Calculated properties

According to a collision-limit estimate on CCSD(T)//PBE0-D3(BJ), the gas-phase reaction BiH2Br → BiH2 + Br (remark: not checked against measurements) has a maximum possible log10 k∞ at 200 °C, k∞ in s⁻¹ of -11.1, a maximum possible log10 k∞ at 300 °C, k∞ in s⁻¹ of -6.4 and a maximum possible log10 k∞ at 400 °C, k∞ in s⁻¹ of -3.2.
At the harmonic transition-state theory on RPBE//rev-vdW-DF2 level, the reaction CH3CH2CH3* → CH3CH2CH2* + H* on N-terminated ε-TaN(10-11) shows a log10 of the forward rate coefficient in s⁻¹ at 200 °C of 8.7, a log10 of the forward rate coefficient in s⁻¹ at 300 °C of 9.3, a log10 of the forward rate coefficient in s⁻¹ at 400 °C of 9.8, a log10 of the backward rate constant in site⁻¹ s⁻¹ at 300 °C and unit coverages of 4.6 and a log10 of the reactive sticking coefficient at 300 °C of -6.8.
At the transition-state theory on optB88-vdW//r2SCAN+rVV10 level, the reaction O-[C4H12NSi]* + WCl5 → O-WCl4* + [C4H12NSi]Cl at a full inhibitor layer of bis(dimethylamino)dimethylsilane (bound by SiMe2(NMe2)2 + H* → SiC4H12N* + C2H7N; 1.8 per nm²), less one molecule per cell, on a-Al2O3 with a surface OH coverage of 7.2 per nm² (lateral cell area 1.11 nm², under 10 Pa of gas) (remark: not checked against measurements; an unconfirmed saddle; one patch of a glass that a learned potential made; other bonds change too; the slab has a lower form; with estimated vibrations) shows a decadic logarithm of the rate coefficient in s⁻¹ for reaction out of the adsorbed state at 400 °C of 6.7.
According to r2SCAN+rVV10, wurtzite AlN with 12.5% Mg and 12.5% Sn on the cation sublattice (stress-free, single Al36Mg6Sn6N48 special quasirandom structure, collective polarization reversal through the hexagonal-BN-like intermediate) (remark: not checked against measurements) has a polarization switching barrier of 214.8 meV per formula unit, an energy of the switched state referenced to the as-built state, dopants staying on the same sites of -6.4 meV per formula unit and a c-axis spontaneous polarization, half the polarization change on switching of 127.6 μC cm⁻².
At the RPBE level, Mn substitution for Si at the (011) TB of C54 TiSi2 (area per solute 1.13 nm², axis convention a < b < c) (remark: not checked against measurements; the fracture surfaces are metastable) shows a Δ(2γ_int) per solute atom in the Rice-Wang model, solute at its most stable site on either fracture surface (negative = embrittling) of -0.70 eV.
According to optB88-vdW//rev-vdW-DF2, the decomposition of surface-bound CH2CO to surface-bound CH2C and oxygen adatom on W(110) (remark: not checked against measurements) has a reaction energy with each species adsorbed separately of -1.60 eV.
According to r2SCAN+rVV10, the Pt(111)/wz-Al0.67Sc0.33N(0001)/Pt(111) heterostructure under short-circuit conditions (8 cation planes thick, ordered alloy with zigzag chains of the rarer cation, fcc Pt strained to fit the film, abrupt single-domain model, with 1/3 N removed for each outermost cation at its top interface, polarized toward the top interface) (remark: not checked against measurements) has a zero-field P_z of the mid-film structure (layered hexagonal reference) of 97.0 μC cm⁻², a D-field in the middle of the film of 93.3 μC cm⁻², a strain normal to the interface at the film's mid-thickness, taking bulk with the same in-plane lattice as zero of -0.6 % and a bulk-averaged out-of-plane polar cation–anion offset Δz_bulk of 0.50 angstrom.
At the rev-vdW-DF2 level, the reaction Rh(C2H4)2(Cp)* + H* → Rh(C2H4)2* + CpH* on Si-terminated MnP-type RhSi(011) (axes b < a < c) (remark: this method missed its lab check; DFT didn't follow the whole path) shows an E_a relative to separately adsorbed reactants of 0.93 eV.
At the rev-vdW-DF2 level, the bond scission of adsorbed CH3C(CH2)(CH3)N that gives CH3C(CH3)N* and CH2* on the Si-terminated (110) surface of Mo3Si (remark: not checked against measurements) shows a reaction energy with each species adsorbed separately of 0.57 eV.
At the PBE0-D3(BJ)/SMD//B3LYP-D4 with 12 explicit outer waters level, the aqueous protolytic equilibrium [Ni(C2H8N2)(H2O)4]²⁺ ⇄ [Ni(C2H8N2)(OH)(H2O)3]⁺ + H⁺ (ligand, in any protonation state: ethylenediamine) (remark: the same calculation in ωB97M-V/SMD missed its lab check; the method's mean absolute error on like measurements is 2.2 log units) shows a pK_a at 25 °C of 7.0.
At the B2GP-PLYP-D3(BJ)//ωB97X-D3(BJ) level, the gas-phase electron-impact dissociative ionization e + IrCl(PF3) → IrCl⁺ + PF3 + 2e (remark: not checked against measurements) shows a thermochemical threshold E_th(0 K) of 11.63 eV.
According to ωB97M-V/SMD//B3LYP-D4, the aqueous cleavage of the Si-O bond of Si(OSiH3)2(OH)-OH (a cluster model of SiO2) by F⁻ (3 further explicit waters, etchant at 1 mol/L, an alternative to the lowest path found, associative path) (remark: this method missed its lab check) has a largest free energy barrier at 25 °C measured from the reactants or any preceding minimum of 89.6 kJ mol⁻¹.